First-principles data

[HSE06] Pb2CdSnSe4 in #10, neutral antisite tin on the cadmium sublattice, 32-atom cell: calculated gap between filled and empty levels = 0.126 eV